Simulation summary

According to PBEsol, the point defect Nb_Ta (site 1 of 2) in Ta₄InC₂P (P6̄m2) (1 in 16) has a density of electronic states g(E) within roughly 0.4 eV on either side of the Fermi level of 0.365 states/eV per atom.

According to BEEF-vdW, the point defect Bi_S in 1T-platinum disulfide (P3̄m1) (1 in 18) (remark: doubtful) has a M_tot per cell of 0.407 μB and a maximum spin magnetic moment on a single atom of 0.052 μB.

At the PET-OMat-S (machine-learned potential) level, VMo3 (Fm-3m) shows a formation energy per atom of -0.1 eV per atom.

At the HSE06 level, the (001) surface of NaIn₂I₃ (Immm) (7.2 Å film) shows a calculated bandgap energy of 2.2 eV.

At the PBE0 level, the neutral point defect V_F in copper(III) fluoride (P6₃22) (24-atom cell) (remark: doubtful: the cells may be in different spin or electronic states, so their differences needn't come from the stated change) shows a M_tot per cell of 1 μB.

According to PBEsol, the (010) surface of AuSn₃Sb (P2₁/c) (8.9 Å film) has a surface formation energy of 0.4 J m⁻².

According to HSE06, the (112̄0) surface of RbLi₂BiCl₆ (R3̄) (6.6 Å film) (remark: doubtful: it includes the strain energy of another functional's geometry) has a surface formation energy of 0.1 J m⁻².

According to HSE06, the (001) surface of Pd₅Se₄ (P2₁/c) (10.8 Å film) has a calculated bandgap energy of 0.0 eV.

According to r²SCAN, Ti4C3Bi (P63/mmc) has a lattice parameter a of 3.174 angstrom and a c lattice constant of 23.67 angstrom.

At the r²SCAN level, the point defect Se_Te (site 2 of 6) in a sheet of Bi₅SbS₃Te₆ (1 in 12) (remark: doubtful: the cells may differ in a second way, such as a distortion that only some of them made, so their differences needn't come from the stated change) shows an ionization energy of 5.4 eV.

At the PBEsol level, a (110) film of HfFeRhAl (about 9 Å thick, with In for the outermost Al) shows a mean distance to the closest neighbouring atom of 2.585 angstrom, a thickness between the outermost atoms of 7.297 angstrom and a substituent–host NN distance in the slab of 2.654 angstrom.

According to HSE06, the point defect Ba_Rb (site 3 of 3) in Rb₃KZn₂Ge₂ (Pm) (1 in 12) has a calculated widest gap in the density of states around E_F of 0.653 eV and a calculated electronic gap between occupied and empty levels of 0.000 eV.

According to PBEsol, Co2C (Pnnm) has a density of electronic states g(E) within roughly 0.4 eV on either side of the Fermi level of 1.030 states/eV per atom.

According to r²SCAN, Mo₂IrCo (P4/mmm) has a mean atomic volume of 14 Å3/atom.

At the PBEsol level, Mg₂Zn₃Al₂ (C2/m) shows a density of electronic states g(E) within roughly 0.2 eV on either side of the Fermi level of 0.309 states/eV per atom, an arithmetic mean of the Voigt and Reuss shear moduli of 24.58 GPa, a polycrystalline Young's modulus (Hill) of 65.54 GPa, a Poisson's ratio (Hill) of 0.333, a longitudinal sound velocity v_l (polycrystalline) of 4.810 km/s and a polycrystalline shear wave velocity of 2.405 km/s.

At the r²SCAN level, NbPd₂Al (P4/mmm) (remark: doubtful: the average over energy may be far from the value at the Fermi level itself, and can even change the other way) shows a density of electronic states g(E) within roughly 0.4 eV on either side of the Fermi level of 0.583 states/eV per atom.